DFT results

compound; symmetry; system; method; remark; result
Mn3Pd12Sb; P4/mmm; -; BEEF-vdW; -; "density of states within about 0.4 eV of the Fermi energy 0.747 states/eV per atom; spin polarisation in the vicinity of the Fermi level 3.53 %; maximum site-projected spin moment 3.942 Bohr magnetons"
Ir4YCa; F-43m; -; HISS; -; density of states within about 0.4 eV of the Fermi energy 0.565 states/eV per atom
Ni4Ti3; R-3; -; AM05; -; density of states within about 0.4 eV of the Fermi energy 0.918 states/eV per atom
Ru2YGeP; I4mm; neutral Y vacancy, 25-atom cell; HSE12; -; density of states within about 0.4 eV of the Fermi energy 0.289 states/eV per atom
orthorhombic palladium monosilicide; -; Ga substituting for Pd, 1 in 16; PBEsol; -; density of states within about 0.4 eV of the Fermi energy 0.310 states/eV per atom
Zr4Mg3; P6_3/m; neutral Zr vacancy (next to 3 Mg and 9 Zr), 28-atom cell; SG4; -; density of states within about 0.4 eV of the Fermi energy 0.948 states/eV per atom
Al12Mo; Im-3; vanadium substituting for Mo, 1 in 4; vdW-DF2; doubtful; density of states within about 0.4 eV of the Fermi energy 0.378 states/eV per atom
B2 RuTi; Pm-3m; Cd substituting for Ru, 1 in 16; HSE06; -; density of states within about 0.4 eV of the Fermi energy 0.199 states/eV per atom
HgIr3La2; R-3m; -; r²SCAN+SOC; -; density of states within about 0.4 eV of the Fermi energy 0.708 states/eV per atom
GaNi2Mg3; Fd-3m; -; HSE06; -; density of states within about 0.4 eV of the Fermi energy 0.333 states/eV per atom
Zn2Pt7Ca3; C2/m; Cd substituting for Zn, 1 in 6; PBEsol; -; density of states within about 0.4 eV of the Fermi energy 0.516 states/eV per atom
HgNaRb2F6; I4/m; Cs substituting for Rb, 1 in 6; r2SCAN; -; density of states within about 0.4 eV of the Fermi energy 0.496 states/eV per atom
NbNi2Al; P4/mmm; Au substituting for Ni, 5% Au; PBEsol; -; density of states within about 0.4 eV of the Fermi energy 0.694 states/eV per atom
Zr2HfN; Immm; -; r2SCAN; -; density of states within about 0.4 eV of the Fermi energy 0.524 states/eV per atom
Hf4C3O; Cmmm; neutral C vacancy (site 1 of 2), 32-atom cell; MS-PBEl; -; density of states within about 0.4 eV of the Fermi energy 0.267 states/eV per atom
HgPd5Se; P4/mmm; Cl substituting for Se, 1 in 4; HSE06; -; density of states within about 0.4 eV of the Fermi energy 0.265 states/eV per atom